W3VS7Se (P3m1), (0001)-plane biaxial strain: +2%, cell clamped out of plane
functional: PBE+D3(BJ)
mean NN distance: 2.417 angstrom
smallest first-neighbour distance of selenium: 2.537 angstrom
longest center-to-vertex distance in the Se coordination polyhedron: 2.537 angstrom

WMoN2 (C2/c)
functional: AM05
remark: doubtful: it includes the strain energy of another functional's geometry
energy relative to the Cm ordering: 5.442 meV per atom